YNi2Si [Pnma], dilute As solute | DFT-r2SCAN (remark: it replaces Si) | heat of solution at saturation 1.45 eV | change of volume 2.1 Å³ per solute atom
(001) CsO5SeV surface [#4], top layer O, then Se and O, from the bulk band edges | DFT-HSE06 | ionization potential 8.09 eV